BaAl$_4$S$_7$ (space group Pmn2$_1$, orthorhombic) / r2SCAN meta-GGA / electron effective mass: 0.52 mₑ
Tl$_3$Co(NO$_2$)$_6$ (space group Fm$\bar{3}$, cubic) / r²SCAN+U / electron effective mass: 2.20 mₑ